{"formula": "Ca5Ag3", "sg": "I4/mcm", "case": "(001) surface, ending in Ag over 2 Ca", "xc": "r2SCAN", "electron work function [eV]": 3.3}
{"formula": "MnSc2SnO6", "sg": "R3", "case": "(01-12) surface, ending in O over O and 2 Sc, from the bulk band edges", "xc": "HSE06", "valence band maximum below the vacuum level [eV]": 5.3}
{"formula": "beta-Ga2O3", "case": "point defect V_Ga, 4i site, fractional coordinates 0.09, 0, 0.29, growth regime where this defect forms most readily", "xc": "r2SCAN with HSE06 band edges", "remark": "further charges may be stable", "midgap formation energy [eV]": 5.36}
{"formula": "CuLa2O4 (110)", "sg": "Cmce, No. 64", "case": "terminated by a half layer of Cu, with La beneath", "xc": "r2SCAN", "bulk CBM minus lowest unoccupied surface-state energy [eV]": 0.54, "mean tensile surface stress (τ11 + τ22)/2 [N/m]": 0.7}
{"formula": "RuFe3Sr4O12", "sg": "P4/mmm, No. 123", "xc": "r2SCAN", "net magnetic moment μ [Bohr magnetons per atom]": 0.5}
{"formula": "AlN", "sg": "F-43m, No. 216", "case": "point defect V_N", "xc": "r2SCAN with HSE06 band edges", "zero-phonon line energy E_ZPL for capture of an electron by the defect with charge +2 [eV]": 3.42, "structural relaxation energy after a defect of charge +2 captures an electron [eV]": 1.04, "mean phonon energy ħω for electron capture at q = +2 [meV]": 59, "lower-bound estimate of the Huang–Rhys parameter S for electron trapping in charge state +2": 17.6, "classical barrier for electron capture by multiphonon emission at a center of charge +2 [eV]": 1.37, "Eem (radiative e⁻ capture, initial charge +2) [eV]": 2.38}
{"formula": "TaMnRuRh", "sg": "F-43m", "case": "(110) surface, ending in TaMnRuRh over TaMnRuRh", "xc": "r2SCAN", "mean tensile surface stress (τ11 + τ22)/2 [N/m]": 3.0}
{"formula": "ordered Mg0.5Cd0.5Te", "sg": "P-4m2, No. 115", "xc": "r2SCAN+rVV10", "computed min. direct gap [eV]": 2.01, "computed fundamental gap including spin–orbit effects [eV]": 1.76}
{"formula": "pseudowollastonite (CaSiO3)", "sg": "C2/c", "case": "O vacancy, site 8f at 0.15 0.15 0.19", "xc": "HSE06", "remark": "further charges may be stable", "(+/0) level relative to the valence band maximum [eV]": 3.04, "(+/0) level's depth below the conduction band minimum [eV]": 3.50}
{"formula": "chekhovichite (Bi2Te4O11)", "case": "point defect Te_i, growth conditions giving the lowest defect formation energy", "xc": "r2SCAN with HSE06 band edges", "defect formation energy at the valence band maximum (q = -2) [eV]": 8.18}
{"formula": "InGaP (In fraction 0.754)", "sg": "F-43m, No. 216", "case": "random solid solution", "xc": "HSE06", "computed fundamental gap including spin–orbit effects [eV]": 1.63, "computed bowing constant of the band gap [eV]": 0.61}
{"formula": "wolframite-type TaGaO4", "xc": "r2SCAN", "E_f [eV atom⁻¹]": -2.7}